Simulation summary

formula	space group	system	theory	remark	result
TaTiGe	P-62m	on the lattice of ZrTiGe	r²SCAN	doubtful: the average over energy may be far from the value at the Fermi level itself, and can even change the other way	DOS within ~0.2 eV of EF 0.770 states/eV per atom
cadmium magnesium platinum antimonide CdMgPtSb	F-43m	-	N12	-	DOS within ~0.2 eV of EF 0.540 states/eV per atom; ⟨vF⟩ 6.650 10⁵ m/s
intermetallic HfPdAgGa	F-43m	-	GGA-PBEsol	-	DOS within ~0.2 eV of EF 0.362 states/eV per atom; ⟨vF⟩ 5.514 10⁵ m/s; C11 148.9 GPa; C12 154.4 GPa; C44 52.14 GPa; Drude ħω_p (rms average over x, y and z) 4.283 eV
vanadium molybdenum sulfide VMoS4	Amm2	lattice parameters set to WMoS4 values	rVV10	-	DOS within ~0.2 eV of EF 0.558 states/eV per atom
dihafnium sulfide (Hf2S)	P-3m1	-	r²SCAN	-	DOS within ~0.2 eV of EF 0.252 states/eV per atom; ⟨vF⟩ 5.342 10⁵ m/s; arithmetic mean of the Voigt and Reuss shear moduli 68.61 GPa; modulus of elasticity (Hill average) 177.3 GPa; C11 224.3 GPa; C12 94.92 GPa
intermetallic HfVW2	F-43m	-	r²SCAN	-	DOS within ~0.2 eV of EF 1.192 states/eV per atom; ⟨vF⟩ 4.781 10⁵ m/s; Drude ħω_p (rms average over x, y and z) 7.238 eV; directionally averaged resistivity–mean free path product 5.213 10⁻¹⁶ Ω m²
CsCl-type RuV	-	-	AM05+SOC	-	DOS within ~0.2 eV of EF 1.666 states/eV per atom
HfSe3TeV	P3m1	lattice parameters set to HfSnSe3Te values	rVV10	-	DOS within ~0.2 eV of EF 0.750 states/eV per atom; spin polarization P close to the Fermi level 75.60 %; largest single-site spin moment (m_max) 1.545 Bohr magnetons
tungsten iron cobalt silicide WFeCoSi	F-43m	-	LDA	-	DOS within ~0.2 eV of EF 1.120 states/eV per atom; ⟨vF⟩ 2.128 10⁵ m/s; spin polarization P close to the Fermi level -38.59 %; largest single-site spin moment (m_max) 1.141 Bohr magnetons
hafnium titanium carbide HfTi2C	Cmmm	lattice parameters set to HfTi2O values	BEEF-vdW	-	DOS within ~0.2 eV of EF 0.847 states/eV per atom; ⟨vF⟩ 2.851 10⁵ m/s
intermetallic Ba2Au	I4/mmm	-	WC	-	DOS within ~0.2 eV of EF 0.914 states/eV per atom; ⟨vF⟩ 3.998 10⁵ m/s
Co2PdPt5	I4/mmm	+2.4% uniaxial strain along [001]	r²SCAN	-	DOS within ~0.2 eV of EF 0.779 states/eV per atom; spin polarization P close to the Fermi level -20.70 %; largest single-site spin moment (m_max) 2.283 Bohr magnetons; uniaxial normal stress (compression negative) 4.608 GPa
intermetallic Ni2GaAl	P4/mmm	-	vdW-DF-cx	-	DOS within ~0.2 eV of EF 0.424 states/eV per atom; ⟨vF⟩ 7.007 10⁵ m/s
Sc2ZnAl	P4/mmm	-	HSEsol	-	DOS within ~0.2 eV of EF 0.408 states/eV per atom; ⟨vF⟩ 4.560 10⁵ m/s; arithmetic mean of the Voigt and Reuss shear moduli 56.98 GPa; modulus of elasticity (Hill average) 139.8 GPa; C11 121.2 GPa; C12 63.99 GPa
intermetallic TiPt2In	Fm-3m	lattice parameters set to TiNi2In values	LDA	-	DOS within ~0.2 eV of EF 0.731 states/eV per atom; ⟨vF⟩ 3.852 10⁵ m/s
GeSi4Sn3	Pmm2	+0.8% biaxial strain parallel to (010)	r²SCAN+SOC	-	DOS within ~0.2 eV of EF 0.021 states/eV per atom; E_strain 1.548 meV atom⁻¹; half-trace of the in-plane stress tensor (compression negative) 1.191 GPa
ThSi2-type yttrium disilicide	I41/amd	-	r²SCAN-L	-	DOS within ~0.2 eV of EF 0.412 states/eV per atom
intermetallic Ti4TaCu3	P4/mmm	-	r²SCAN	-	DOS within ~0.2 eV of EF 1.258 states/eV per atom
Z-phase CrNTa	P4/nmm	-0.5% biaxial strain parallel to (100)	rev-vdW-DF2	-	DOS within ~0.2 eV of EF 0.357 states/eV per atom; E_strain 1.014 meV atom⁻¹; half-trace of the in-plane stress tensor (compression negative) -2.750 GPa
intermetallic NbW4	I4/m	-	HSE06	-	DOS within ~0.2 eV of EF 0.310 states/eV per atom; arithmetic mean of the Voigt and Reuss shear moduli 139.3 GPa; modulus of elasticity (Hill average) 361.6 GPa; C11 491.7 GPa; C12 213.1 GPa; C13 187.3 GPa
intermetallic WCu5	Cmmm	-	LDA	-	DOS within ~0.2 eV of EF 0.690 states/eV per atom
TaInS2	P-6m2	-	WC	-	DOS within ~0.2 eV of EF 0.322 states/eV per atom; ⟨vF⟩ 4.995 10⁵ m/s
Mo3Rh	Pm-3n	-	HSE03+SOC	-	DOS within ~0.2 eV of EF 1.111 states/eV per atom
SrZn5	P6/mmm	-	HSE06	doubtful	DOS within ~0.2 eV of EF 0.417 states/eV per atom